First-principles data

Y2ScRu [Pnma] / r2SCAN / stiffness matrix element C44: 28.0 GPa / stiffness matrix element C55: 39.0 GPa / stiffness matrix element C66: 31.5 GPa
Ti2Rh2Cu2InAl [P-4m2] / r2SCAN / stiffness matrix element C11: 255 GPa / stiffness matrix element C12: 96.2 GPa / stiffness matrix element C13: 155 GPa / stiffness matrix element C33: 195 GPa / stiffness matrix element C44: 75.6 GPa / stiffness matrix element C66: 32.2 GPa
AgPtF6 [P-1] / r2SCAN / stiffness matrix element C11: 49.6 GPa / stiffness matrix element C12: 19.9 GPa / stiffness matrix element C13: 28.9 GPa / stiffness matrix element C22: 51.0 GPa / stiffness matrix element C23: 33.2 GPa / stiffness matrix element C33: 63.4 GPa
ZnGeN2 [I-42d] / r2SCAN / stiffness matrix element C11: 271 GPa / stiffness matrix element C12: 139 GPa / stiffness matrix element C13: 150 GPa / stiffness matrix element C33: 265 GPa / stiffness matrix element C44: 150 GPa / stiffness matrix element C66: 141 GPa
Ca2Co3O8 [P-1] / r2SCAN+U / stiffness matrix element C11: 272 GPa / stiffness matrix element C12: 108 GPa / stiffness matrix element C13: 98.2 GPa / stiffness matrix element C22: 257 GPa / stiffness matrix element C23: 85.7 GPa / stiffness matrix element C33: 231 GPa
TaAgAu2 [P4/mmm] / r2SCAN / stiffness matrix element C11: 218 GPa / stiffness matrix element C12: 114 GPa / stiffness matrix element C13: 138 GPa / stiffness matrix element C33: 190 GPa / stiffness matrix element C44: 67.0 GPa / stiffness matrix element C66: 32.1 GPa
MgZr2Rh3 [P4/mmm] / r2SCAN / stiffness matrix element C11: 184 GPa / stiffness matrix element C12: 172 GPa / stiffness matrix element C13: 92.7 GPa / stiffness matrix element C33: 230 GPa / stiffness matrix element C44: 50.1 GPa / stiffness matrix element C66: 70.4 GPa
LaAu5In [I-4m2] / r2SCAN / stiffness matrix element C11: 153 GPa / stiffness matrix element C12: 97.3 GPa / stiffness matrix element C13: 83.4 GPa / stiffness matrix element C33: 190 GPa / stiffness matrix element C44: 17.7 GPa / stiffness matrix element C66: 30.5 GPa
InCrSe3 [Cmc2_1] / r2SCAN+rVV10 / stiffness matrix element C11: 101 GPa / stiffness matrix element C12: 18.7 GPa / stiffness matrix element C13: 38.0 GPa / stiffness matrix element C22: 40.5 GPa / stiffness matrix element C23: 16.4 GPa / stiffness matrix element C33: 125 GPa
Ba8Sr2Ca [C2/m] / r2SCAN / stiffness matrix element C46: -2.5 GPa
C10H4I2O3 [P-1] / r2SCAN+rVV10 / stiffness matrix element C24: -2.9 GPa / stiffness matrix element C25: -2.7 GPa / stiffness matrix element C26: -5.5 GPa / stiffness matrix element C34: -0.2 GPa / stiffness matrix element C35: -10.8 GPa / stiffness matrix element C36: 0.8 GPa
NiIr4 [R-3m] / r2SCAN / stiffness matrix element C11: 653 GPa / stiffness matrix element C12: 211 GPa / stiffness matrix element C13: 169 GPa / stiffness matrix element C33: 619 GPa / stiffness matrix element C44: 175 GPa / stiffness matrix element C14: -39.0 GPa
paraelectric SbSI [Pnma] / r2SCAN+rVV10 / stiffness matrix element C44: 22.1 GPa / stiffness matrix element C55: 6.1 GPa / stiffness matrix element C66: 9.1 GPa
KCeGeSe4 [P2_1] / r2SCAN+rVV10 / stiffness matrix element C11: 59.0 GPa / stiffness matrix element C12: 14.0 GPa / stiffness matrix element C13: 12.2 GPa / stiffness matrix element C22: 52.9 GPa / stiffness matrix element C23: 10.2 GPa / stiffness matrix element C33: 35.9 GPa
ZrGe2O6 [C2/c] / r2SCAN / stiffness matrix element C44: 36.0 GPa / stiffness matrix element C55: 40.7 GPa / stiffness matrix element C66: 69.0 GPa / stiffness matrix element C15: 0.8 GPa / stiffness matrix element C25: -2.4 GPa / stiffness matrix element C35: -4.1 GPa
Y2ZnTiO6 [P21/c] / r2SCAN / stiffness matrix element C44: 114 GPa / stiffness matrix element C55: 83.4 GPa / stiffness matrix element C66: 67.7 GPa / stiffness matrix element C15: 1.4 GPa / stiffness matrix element C25: -0.8 GPa / stiffness matrix element C35: 1.8 GPa
C12H10CoN2O6 [C2/c] / r2SCAN+rVV10 / stiffness matrix element C46: 1.4 GPa
ScBr2Cl [C2/m] / r2SCAN+rVV10 / stiffness matrix element C11: 38.8 GPa / stiffness matrix element C12: 13.1 GPa / stiffness matrix element C13: 3.6 GPa / stiffness matrix element C22: 48.5 GPa / stiffness matrix element C23: 3.3 GPa / stiffness matrix element C33: 21.7 GPa
MgZrNiRh [F-43m] / r2SCAN / stiffness matrix element C11: 152 GPa / stiffness matrix element C12: 140 GPa / stiffness matrix element C44: 68.1 GPa
AgCuF3 [C2/m] / r2SCAN / stiffness matrix element C46: 0.4 GPa
Na5OsO6 [C2/m] / r2SCAN / stiffness matrix element C46: -1.6 GPa
Fe3Al [Immm] / r2SCAN / stiffness matrix element C11: 199 GPa / stiffness matrix element C12: 126 GPa / stiffness matrix element C13: 150 GPa / stiffness matrix element C22: 307 GPa / stiffness matrix element C23: 33.5 GPa / stiffness matrix element C33: 292 GPa
ZrNiP2 [P4/nmm] / r2SCAN / stiffness matrix element C11: 274 GPa / stiffness matrix element C12: 93.2 GPa / stiffness matrix element C13: 116 GPa / stiffness matrix element C33: 261 GPa / stiffness matrix element C44: 78.8 GPa / stiffness matrix element C66: 92.2 GPa
CuF3 [R-3c] / r2SCAN / stiffness matrix element C11: 95.5 GPa / stiffness matrix element C12: -7.3 GPa / stiffness matrix element C13: 45.4 GPa / stiffness matrix element C33: 140 GPa / stiffness matrix element C44: 72.3 GPa / stiffness matrix element C14: -31.0 GPa